Tl4Fe3Cl12 [I4/mmm, tetragonal]; r²SCAN+U+rVV10 fit to orders; magnon bandwidth by the fit to orders 71 meV; Curie-Weiss temperature by the fit to orders -669 K; magnon speed by the fit to orders 33.2 km/s
Cs2MnF5 [P4/mmm, tetragonal]; r²SCAN+U fit to orders; magnon bandwidth by the fit to orders 19 meV; Curie-Weiss temperature by the fit to orders -147 K; magnon speed by the fit to orders 12.0 km/s; mean-field Néel temperature by the fit to orders 145 K [experiment: Cs2MnF5 (phase not stated): Curie-Weiss temperature = -345 K (magnetic susceptibility)]
In2CrBr4 [Cmce, orthorhombic]; r²SCAN+rVV10 fit to orders; magnon bandwidth by the fit to orders 186 meV; Curie-Weiss temperature by the fit to orders 721 K